Simulation summary

| Formula | Space group | System | Method | Remark | Result |
|---|---|---|---|---|---|
| Rh3Li2NaS6 | R-3, No. 148 | - | SOGGA | - | formation energy per atom -0.83 eV per atom |
| Co4ZnAl5 | P4/mmm | - | MACE-MPA-0 (machine-learned potential) | - | single-crystal elastic constant C44 33.75 GPa; νH 0.334; aggregate compressional wave velocity VP 5.761 km/s; polycrystalline shear wave velocity 2.878 km/s; Debye temperature from elastic constants 416.1 K |
| Y2SSeH2 | P-3m1, No. 164 | neutral yttrium vacancy (V_Y), supercell of 24 atoms | HLE16 | - | M_tot per cell 3.001 μB; maximum atom-resolved spin moment 0.271 μB |
| IrIBr2 | C2, No. 5 | - | DFT-HSE06 | - | theoretical electronic band gap 2.46 eV |
| Cu3AgSr2As4 | P-4m2, No. 115 | neutral arsenic vacancy (V_As) (site 2 of 3), 30 atoms per supercell, pure elements as reference | r2SCAN+D3(BJ) | - | ΔEf 0.73 eV |
| (110) RuBa2NaO6 surface | Fm-3m, No. 225 | t_film = 11.6 Å | DFT-r2SCAN | - | mean NN distance 2.082 angstrom; slab thickness d between the centres of the outermost atoms 11.01 angstrom; shortest interatomic distance d_min 1.770 angstrom |
| MnFe3Se4 | P-42m | - | DFT-PBEsol | - | D(E) averaged from about 0.4 eV below to about 0.4 eV above EF 0.968 states/eV per atom; spin polarisation near the Fermi level -27.66 %; maximum atom-resolved spin moment 2.285 μB |
| HgAg2Pd4Ta2 | Cm, No. 8 | - | DFT-r2SCAN | doubtful: it includes the strain energy of another functional's geometry | mixing enthalpy with respect to C2/m Ta2Pd4Hg3 and C2/m Ta2Pd4Ag3 -19.60 meV/atom |